DFT results

At the r²SCAN level, the (0001) surface of InSiO3 (space group P-31m) (ending in In over 3 O) shows a work function of 4.79 eV.
According to r²SCAN, the (110) surface of MgCuSn (space group F-43m) (ending in MgCuSn over MgCuSn) has a work function of 4.29 eV.